Formula & Symmetry & Case & Theory & Result \\
\hline
anticotunnite Li$_{2}$O & - & (100)-oriented surface, terminated by Li over Li and 2 O & DFT-r2SCAN & surface energy 0.81 J/m² \\
AuAlTe$_{2}$ & P4$_{2}$/m & gold vacancy defect & DFT-HSE06 & transition level above valence band (+1/0) 0.84 eV; transition level below conduction band (+1/0) 1.58 eV; transition level above valence band (0/-1) 0.94 eV; transition level below conduction band (0/-1) 1.48 eV \\
Ca$_{5}$Te$_{3}$O$_{14}$ & Cmce & (110)-oriented surface, terminated by O over O and 2 O, from the bulk band edges & DFT-r2SCAN & ionization potential 8.05 eV \\
Bi3Mn2Sb3O14 & R-3m & (11-20) surface, ending in half a plane of Bi2Sb2 over 2 O, from the bulk band edges & r2SCAN+U & ionization potential 4.74 eV \\